Simulation summary

We ran SevenNet-l3i5 (machine-learned potential) on tetragonal Cu-Pd-Cd compound CuPd5Cd2 (I4/mmm) and found that its formation energy is -0.25 eV per atom. We ran DFT-PBEsol on tetragonal V-Mo-Ir compound V2MoIr9 (P4/mmm) and found that its formation energy is -0.42 eV per atom. We ran rev-vdW-DF2 on triclinic Mo4S6TeSe (P1) and found that its formation energy is -0.89 eV per atom. We ran DFT (LDA) on tetragonal calcium metaantimonate (P4/mmm) (remark: doubtful: it includes the strain energy of another functional's geometry) and found that its formation energy is -1.84 eV per atom. When cubic lithium radium rhenium oxide (LiRa2ReO6) (Fm-3m) is calculated with DFT-HSE06, the formation energy is -2.25 eV per atom. We ran DFT-PBEsol on tetragonal titanium phosphide (Ti4P5) (I4/m) and found that its formation energy is -0.98 eV per atom. When trigonal GaIn5As4Sb2 (P3m1) is calculated with r²SCAN+SOC, the formation energy is -0.30 eV per atom. When PdFeCo6 (Cmmm) is calculated with AM05 (remark: doubtful: it includes the strain energy of another functional's geometry), the formation energy is 0.06 eV per atom. We ran DFT-PBEsol on tetragonal Yb-Co-In compound YbCoIn5 (P4/mmm) and found that its formation energy is -0.28 eV per atom. We ran PET-OMat-S (machine-learned potential) on orthorhombic Mo-Zn compound MoZn2 (Cmcm) and found that its formation energy is 0.13 eV per atom. When trigonal W3NbS3Se5 (P3m1) is calculated with r²SCAN+D3(BJ), the formation energy is -0.82 eV per atom. When CeOF (P63/mmc) is calculated with TM (remark: doubtful: it includes the strain energy of another functional's geometry), the formation energy is -3.39 eV per atom. When trigonal niobium vanadium carbide (NbV7C8) (P3m1) is calculated with DFT (LDA), the formation energy is 0.02 eV per atom. When tetragonal Ca-Co-Ga compound CaCo2Ga2 (I4/mmm) is calculated with PET-OMat-S (machine-learned potential), the formation energy is -0.26 eV per atom. We ran DFT-r2SCAN on tetragonal La-Pd-Ga-Al compound La2Pd4GaAl3 (P-4m2) and found that its formation energy is -0.88 eV per atom. We ran RPA@r²SCAN on rhombohedral AlZnAsSe (R3m) (remark: doubtful: it includes the strain energy of another functional's geometry) and found that its formation energy is -0.78 eV per atom. We ran SevenNet-l3i5 (machine-learned potential) on monoclinic V-Ni compound V2Ni7 (C2/m) and found that its formation energy is -0.13 eV per atom. When rhombohedral SbGaO3 (R3m) is calculated with DFT-HSE06, the formation energy is -1.54 eV per atom. When orthorhombic Al2In2SbAs3 (Cmmm) is calculated with DFT-PBEsol, the formation energy is -0.05 eV per atom. When trigonal cesium scandium manganese chloride (CsScMnCl6) (P312) is calculated with DFT-r2SCAN, the formation energy is -2.16 eV per atom. When tetragonal Hf-Cr-In compound HfCr2In (P4/mmm) is calculated with DFT-r2SCAN (remark: not the ground state), the formation energy is 0.16 eV per atom. We ran DFT-HSE06 on trigonal InBN2 (P-3m1) (remark: doubtful: it includes the strain energy of another functional's geometry) and found that its formation energy is 0.61 eV per atom. When rhombohedral indium tin sulfide (InSnS) (R-3m) is calculated with rev-vdW-DF2, the formation energy is -0.29 eV per atom. We ran rev-vdW-DF2 on rhombohedral VSb2S6 (R3) and found that its formation energy is -0.42 eV per atom.